| Compound | Symmetry | System | Functional | Remark | Result |
|---|---|---|---|---|---|
| Hf₂S (dihafnium sulfide) | P6₃/mmc | under biaxial strain of -2.4% in the (101̄0) plane | PBEsol | - | volume 18 Å^3/atom |
| Sc2Ru3Ni | R-3m | - | PBEsol | - | incompressibility 197 GPa |
| Pb₄Zn₂S₃Se₃ | C2/m | - | PBEsol | - | computed VBM–CBM gap 0.0 eV |
| Cd₂Zn₃SSe₄ | R3m | under biaxial strain of -4.5% in the (112̄0) plane | r2SCAN | - | E_strain 31.94 meV/atom; ⟨σ∥⟩ (tension positive) -4.565 GPa |
| FeAuF₆ | R3̄ | - | r2SCAN | - | volume 14 Å^3/atom |
| InGa₂AlP₄ | Pm | - | PET-OMat-S (machine-learned potential) | - | ΔEf -0.4 eV per atom |
| LiCa₂NS | P4/mmm | - | PBEsol | without LO-TO splitting | highest phonon wavenumber at q = 0 (without LO–TO splitting) 669 1/cm |
| Ba3SrAu4Sn2 | C2 | - | LDA | doubtful: it includes the strain energy of another functional's geometry | ΔEf -0.7 eV per atom |